When a neutral indium monovacancy ($\mathrm{V_{In}}$) in tetragonal In$_2$AlAs$_3$ (I-4m2) (supercell of 30 atoms) is calculated with r²SCAN, the mean outward shift of the defect site's first shell of neighbours is -0.302 Å and the largest shift of a host atom is 0.392 Å.
When a neutral gallium monovacancy ($\mathrm{V_{Ga}}$) (site 1 of 5) in monoclinic Ga$_5$AlN$_6$ (Cm) (supercell of 24 atoms) is calculated with GGA-PBE, the mean outward shift of the defect site's first shell of neighbours is 0.180 Å and the largest shift of a host atom is 0.198 Å.
We ran LDA on a neutral Ga-on-In antisite (site 4 of 4) in In4GaAlN6 (P3m1) (36-atom cell) and found that its mean outward shift of the defect site's first shell of neighbours is -0.163 Å and its largest shift of a host atom is 0.190 Å.
We ran LDA on a neutral arsenic antisite on the antimony site ($\mathrm{As_{Sb}}$) (site 3 of 5) in triclinic Ga$_3$Al$_3$AsSb$_5$ (P1) (supercell of 24 atoms) and found that its mean outward shift of the defect site's first shell of neighbours is -0.126 Å and its largest shift of a host atom is 0.150 Å.